First-principles data

Within DD-PBE0 on HSE06 geometries, the N–Si complex (N_O–Si_La) in A-type La2O3 (q = +3, S = 1/2, 4-fold coordinated O site with a mean La–O distance of 2.39 Å, approximate C1 symmetry) is found to have a sum of La atomic spin populations of 0.01 electrons, a sum of N atomic spin populations of 0.64 electrons, a sum of O atomic spin populations of 0.34 electrons and a sum of Si atomic spin populations of 0.01 electrons.